DFT results

We ran PET-MAD, by classical dynamics on LuCuGa3 [I4mm, No. 107] (element: Cu, temperature: 800, vacancies: 2) (remark: an upper limit) and found that its log10 of the Cu tracer diffusion coefficient (or its upper bound) at 800 K with 2% Cu vacancies, from MD with a universal interatomic potential is -8.00 cm²/s.